r2SCAN meta-GGA gives Ti<sub>2</sub>V<sub>2</sub>C<sub>3</sub> (titanium vanadium carbide) (C2/m) an interband imaginary permittivity ε″ at 0.5 eV of 62, an interband imaginary permittivity ε″ at 0.75 eV of 45, an interband imaginary permittivity ε″ at 1 eV of 37, an interband imaginary permittivity ε″ at 1.25 eV of 30, an interband imaginary permittivity ε″ at 1.5 eV of 24 and an interband imaginary permittivity ε″ at 2 eV of 17.

r2SCAN meta-GGA gives CaMg<sub>2</sub>Ag<sub>3</sub> intermetallic (P4/mmm) a real part of the dielectric constant at a wavelength of 633 nm of -19 and an optical dielectric constant (imaginary part, 633 nm) of 10.

r2SCAN meta-GGA gives K<sub>3</sub>Mg<sub>2</sub>H<sub>7</sub> (potassium magnesium hydride) (I4/mmm) an incompressibility of 28 GPa.

r2SCAN meta-GGA predicts that MnAu<sub>4</sub>Sn intermetallic (P4/mmm) has a magnetization M of 0.00 μB per atom.